Q: What does HISS give for BaSi4O9 (C2) (on the lattice of PbSi4O9)?
A: The calculated smallest direct gap is 7.415 eV.

Task: estimate the evGW0@PBEsol result for W3MoO12 (I4mm) (+2% biaxial strain in the (110) plane).
Answer: calculated smallest direct gap 1.362 eV